With r²SCAN+rVV10, we obtain for K₂AgSnBr₆ (space group I4/m) a 5p orbital population per Sn atom (occupied states) of 1.7, a 4p orbital population per Br atom (occupied states) of 5.5 and a Br 4p-band center vs. EF (occupied states) of -3.07 eV. Calculations on Ni₇Pt (space group Fm3̄m) with r²SCAN yield a Re εr at 633 nm wavelength of -14 and an ε2 at 633 nm of 26. Calculations on Ba3MgPa2O9 (space group P-3m1) with r²SCAN yield a calculated band gap of 3.5 eV. Calculations on CuPdAsO₆ (space group P3̄1c) with r²SCAN yield a 4p orbital population per As atom (occupied states) of 1.1, an As 4p-band center vs. EF (occupied states) of -6.14 eV, a 2p orbital population per O atom (occupied states) of 4.9 and an O 2p-band center vs. EF (occupied states) of -3.51 eV.